DFT results

Formula	Space group	Method	Remark	Result
V₅TiC₃	#146	SevenNet-0 (machine-learned potential)	doubtful: the cell is unstable against strain in DFT	incompressibility 166 GPa
ZnSnS₂	#156	N12-SX	-	calculated direct gap E_g,dir 1.988 eV